First-principles data

At the MACE-MPA-0 (machine-learned potential) level, Co2RhNiAgAl5 [Amm2, No. 38] shows an elastic Debye temperature θD of 423.8 K.
According to r2SCAN meta-GGA, Lu2PdCu [Pmc21, No. 26] has an elastic Debye temperature θD of 209.8 K.
At the SevenNet-0 (machine-learned potential) level, GaAl4P4As [Imm2] shows an elastic Debye temperature θD of 404.5 K.
According to HSE06 hybrid DFT, Y2Se3S [P1, No. 1] has an elastic Debye temperature θD of 265.6 K.
At the GGA-PBEsol level, Sr2Zn3 [Cmce, No. 64] shows an elastic Debye temperature θD of 210.4 K.
According to PET-OMat-S (machine-learned potential), TaNb5Se24I2 [Cccm, No. 66] has an elastic Debye temperature θD of 128.7 K.
According to MACE-MPA-0 (machine-learned potential), Na2AgI2Cl [Immm, No. 71] has an elastic Debye temperature θD of 122.2 K.
According to PET-OMat-S (machine-learned potential), SrCaMg4Ag2 [Pmm2, No. 25] has an elastic Debye temperature θD of 226.1 K.
According to PET-MAD-S 1.6 (machine-learned potential), Ca2AgC [Cmcm, No. 63] has an elastic Debye temperature θD of 258.4 K.
According to PET-MAD-S 1.6 (machine-learned potential), ZrTi7Se8 [Cm, No. 8] has an elastic Debye temperature θD of 399.9 K.
At the r2SCAN meta-GGA level, Sc4BiTe3 [Cmmm, No. 65] shows an elastic Debye temperature θD of 265.3 K.
At the PET-OMat-S (machine-learned potential) level, FeNi4Pt4 [I4/mmm, No. 139] shows an elastic Debye temperature θD of 343.6 K.
At the r2SCAN meta-GGA level, SrCaNH [Imma, No. 74] shows an elastic Debye temperature θD of 429.6 K.
At the GGA-PBEsol level, W2MoVO8 [Cmm2, No. 35] shows an elastic Debye temperature θD of 598.0 K.
According to SevenNet-0 (machine-learned potential), Ca2MgTe3 [Immm, No. 71] has an elastic Debye temperature θD of 230.9 K.
According to GGA-PBEsol, MgZn3STe3 [Pm, No. 6] has an elastic Debye temperature θD of 229.7 K.
According to GGA-PBEsol, Rb2Cu2HfTe4 [C222, No. 21] has an elastic Debye temperature θD of 169.0 K.
According to PET-OMat-S (machine-learned potential), AgPt3Au4Al8 [P1, No. 1] has an elastic Debye temperature θD of 246.6 K.
At the GGA-PBEsol level, Na2LaYTe2S2 [P2/m, No. 10] shows an elastic Debye temperature θD of 239.8 K.
According to PET-OMAD-S (machine-learned potential), Ca2LaAg2Al7 [R-3m] has an elastic Debye temperature θD of 347.4 K.
At the r2SCAN meta-GGA level, YbPd2Pt [P4/mmm, No. 123] (remark: doubtful) shows an elastic Debye temperature θD of 255.4 K.
According to r2SCAN meta-GGA, Sr3PSb [Pmmn, No. 59] has an elastic Debye temperature θD of 242.9 K.
At the PET-OMAD-S (machine-learned potential) level, Ta2NbVO10 [Pm, No. 6] shows an elastic Debye temperature θD of 298.2 K.
According to GGA-PBEsol, Cu5Sb [C2/m, No. 12] has an elastic Debye temperature θD of 289.9 K.